{"formula": "PdNb2S6", "sg": "C2/m", "xc": "PET-OMAD-S (machine-learned potential)", "remark": "doubtful: it includes the strain energy of another functional's geometry", "E_form [eV atom⁻¹]": -0.89}